Calculated properties

At the r2SCAN level, gadolinium substituting for boron (GdB) in Al₇BN₈ (Cm) (alloy with ordered site occupancies) shows a number of unpaired spins in the +1 charge state (4f electrons not counted) of 1 and a number of unpaired spins in the 0 charge state (4f electrons not counted) of 0.0.